| Formula | Theory | Remark | log10(k1/s⁻¹), forward step, T = 200 °C | log10(k1/s⁻¹), forward step, T = 300 °C | log10(k1/s⁻¹), forward step, T = 400 °C | log10 of the reverse rate coefficient in s⁻¹ per surface site at 300 °C, for unit coverages of the reacting species |
|---|---|---|---|---|---|---|
| *MoO(OH)Br2 → *MoO2Br2 + *H over Mo(110) | harmonic transition-state theory on optB88-vdW//rev-vdW-DF2 | the same calculation in rev-vdW-DF2 missed its lab check on barriers | 8.9 | 9.6 | 10.1 | -0.2 |